First-principles data

[WC] CsRbCa2Sb2 (space group P4mm): electron effective mass = 0.22 mₑ
[HSE06] SrPdSi3 (space group I4mm): lowest optical-branch frequency at the BZ center (negative for an imaginary mode) = 128.1 cm⁻¹
[HSE06] La4Zn2O (space group I4/mmm): ΔHf = -1.0 eV/atom
[HSE06] Au2ZnSiTe4 (space group I-4), on the lattice of Ag2ZnSiTe4: calculated band gap = 0.5 eV
[r²SCAN+rVV10] HfWMo2Te8 (space group C2): a-axis length = 7.252 Å, unit-cell edge length b = 12.48 Å, lattice parameter c = 7.327 Å, ρ = 8.148 g/cm^3, average nearest-neighbor distance = 2.742 Å, conventional-cell β = 104.5 deg
[RS-DDH] C2N2 (space group Pbca), at 3 GPa: calculated direct gap Eg,dir = 7.310 eV
[PET-OMAD-S (machine-learned potential)] Ga7NAs6 (space group I-4m2): ΔHf = -0.2 eV/atom
[vdW-DF3-opt2] RbBiSTe (space group R3m): calculated band gap = 1.3 eV
[PET-MAD-S 1.6 (machine-learned potential)] β-Al2TiO5, under biaxial strain of -0.75% in the (100) plane: volume per atom = 10 Å³/atom
[r²SCAN+rVV10] Zr2VFe3 (space group R-3m) (remark: doubtful): volume per atom = 15 Å³/atom
[LDA] SrCa4Mg (space group P4/mmm): density of states within about 0.2 eV of the Fermi energy = 1.242 states/eV per atom
[r²SCAN] PtIr2Cu3 (space group P-6m2): volume per atom = 13 Å³/atom